ordered Cs0.25K0.75H [I4/mmm]; HSE; calculated smallest direct gap 3.560 eV
Nb3Ru [P4/mmm]; HISS; volume 16.6 Å³ per atom
chalcopyrite copper gallium diselenide [I-42d], at p = 2 GPa; GGA-PBEsol; calculated band gap 0.25 eV [experiment: CuGaSe2 (chalcopyrite, I-42d) at ambient pressure: band gap = 1.73 eV (low temperature)]
Ti2Pt3 [C2/m]; EAM (force field); shear modulus (Hill average) 39.28 GPa; Young's modulus (Hill average) 110.3 GPa; Poisson's ratio (Hill average) 0.404; longitudinal speed of sound in a polycrystal 4.128 km/s; transverse speed of sound in a polycrystal 1.656 km/s; elastic Debye temperature 222.6 K
Rb3CdH5 [I4/mcm]; PET-MAD-S 1.6 (machine-learned potential); volume 21.1 Å³ per atom
tungsten diarsenide [C2/m], +3% [010] uniaxial strain; OFR2; volume 17.1 Å³ per atom
β-indium(I) chloride; LDA (VWN); calculated smallest direct gap 1.542 eV
CsAgSe [P6_3/mmc]; PET-MAD-S 1.6 (machine-learned potential); volume 32.6 Å³ per atom
vanadium aluminum carbide MAX phase, +4.5% [1-100] uniaxial strain, lateral dimensions fixed; r²SCAN; lowest optical phonon at the zone centre (negative if imaginary) 105.6 cm⁻¹
Mg2PbSiAs4 [I-4]; GGA-PBEsol (remark: doubtful); static dielectric constant 17.5
HfIrCu [Cmcm], -2.25% biaxial strain in the (010) plane; PET-MAD-S 1.6 (machine-learned potential); lowest optical phonon at the zone centre (negative if imaginary) 88.56 cm⁻¹
HfAuCuIn [F-43m], with the lattice vectors of HfPdCuIn; r²SCAN; electron-phonon coupling constant λ 0.435; electrons' mean free path at 300 K 7.055 nm